Computed values

Q: What does GFN1-xTB (tight binding) give for Ga3Al2BAs6 (P3m1) (+1.6% equibiaxial strain in (0001), other strain components zero)?
A: The lowest zone-center optical phonon frequency (negative if imaginary) is 33.45 cm⁻¹.

Q: What does r2SCANh give for ordered In0.25Ga0.5Al0.25As (Pmm2)?
A: The calculated lowest direct band-gap energy E_dir is 1.361 eV.

Q: What does PET-OMAD-S (machine-learned potential) give for TaMoRu3Ir3 (P-6m2)?
A: The V/N is 14 Å3/atom.

Q: What does LAK give for In2GaBSb2As2 (Pmm2) (constrained to the In2GaBSb2P2 lattice)?
A: The density of states within about 0.2 eV of the Fermi energy is 0.071 states/eV per atom.